HISS run on MgCuZn3O5 in Imm2 finished: net magnetic moment μ = 0.10 μB/atom
DFT (PBEsol) run on Ba2FeO3 in Immm (remark: doubtful) finished: unit cell dimension b = 3.923 angstrom
HSE06 hybrid DFT run on ScPdCoGa in F-43m (remark: not the ground state; without LO-TO splitting) finished: ω_max(Γ) = 259 cm^-1
MS1 run on MnPtBr6 in R-3 finished: net magnetic moment μ = 0.00 μB/atom
r2SCAN meta-GGA run on HfVP in P-62m finished: net magnetic moment μ = 0.44 μB/atom
WC run on Cd2CuZnO4 in P-42m (remark: doubtful: the run may have ended in a false, metastable or unconverged electronic or spin state) finished: net magnetic moment μ = 0.00 μB/atom
HSE06 hybrid DFT run on KNa4F5 in R-3m finished: volumetric mass density = 2.739 g/cm³, mean NN distance = 2.373 angstrom, cell length a = 3.374 angstrom, c = 41.70 angstrom, avg. NN distance at the F site (6 neighbors) = 2.396 angstrom
DFT (PBEsol) run on BaCdOSe in P63mc finished: Hill-averaged shear modulus GH = 20.77 GPa, VRH Young's modulus = 54.86 GPa, stiffness matrix element C11 = 89.10 GPa, stiffness matrix element C12 = 48.40 GPa, stiffness matrix element C13 = 35.38 GPa